DFT results

r2SCAN meta-GGA predicts that $\mathrm{In_{Cu}}$ (site 1 of 2) in Cu$_{3}$O$_{5}$Sr$_{2}$ (Cmmm, no. 65) (1 in 12) has a ΔE$_{sub}$ of -0.8 eV. HSE06 hybrid DFT predicts that $\mathrm{Re_{Mn}}$ in MnMoV$_{2}$ (P4/mmm, no. 123) (1 in 8) has a ΔE$_{sub}$ of -2.4 eV.